DFT results

Cu2ZnSiS4 (Pmn21), holes; r2SCAN + spin-orbit coupling; S (600 K, doping 1e+18 cm⁻³): 657 uV/K; S (600 K, doping 1e+19 cm⁻³): 460 uV/K; S (600 K, doping 1e+20 cm⁻³): 271 uV/K; S (600 K, doping 1e+21 cm⁻³): 127 uV/K